DFT results

DD-PBE0 gives an O vacancy occupied by two H in amorphous In-Ga-Zn oxide with In:Ga:Zn = 10:1:1 (remark: a learned potential made the glass; not checked against measurements; in r2SCAN it would probably ionise first at some sites; a larger cell would probably lower r2SCAN's barrier at most sites) a standard deviation over sites of the lowest single-hop barrier (charge 0, from two H on metals to one H on metal and a hydroxyl) of 0.52 eV.